Calculations on the extrinsic SF on (111) in Al1 P1 (F-43m, No. 216) (with a periodicity of 51 Å) with HSE06 on r²SCAN geometries yield a calculated reference band gap, defect-free bulk of 2.281 eV.

Calculations on the (111) coherent twin boundary in Te1 Zn1 (F-43m, No. 216) (rotational twin, in-plane biaxial tension, ε = +2%, periodic array with 35 Å spacing) with HSE06 on r²SCAN geometries (remark: not checked against measurements) yield a calculated reference band gap, defect-free bulk of 1.962 eV.

With TASK on r²SCAN geometries, we obtain for the shifted (110) antiphase boundary in B1 N1 (F-43m, No. 216) (after in-plane rigid-body translation from the ideal structure, repeat period 30 Å) (remark: not checked against measurements) a calculated reference band gap, defect-free bulk of 5.441 eV.

With HSE06 on r²SCAN geometries, we obtain for the (111) coherent twin boundary in Al1 As1 (F-43m, No. 216) (ortho-twin, one boundary per 36 Å) (remark: not checked against measurements) a calculated reference band gap, defect-free bulk of 2.088 eV.